Simulation summary

Crystal	Space group	Method	Remark	net magnetic moment μ [Bohr magnetons per atom]
strontium copper cobalt nitride (Sr₂Cu₃Co₂N₃)	Cmcm, #63	DFT (r2SCAN)	-	0.0
gold molybdenum oxide (Au₂MoO₄)	P4₂/mcm, #132	DFT (r2SCAN)	-	0.0
Ag2CoGe2Te5	Pc	r²SCAN+rVV10	the magnetic order is undecided	0.1
barium nickel titanium oxide (BaNi₂TiO₆)	C2/m, #12	r²SCAN+U	-	0.1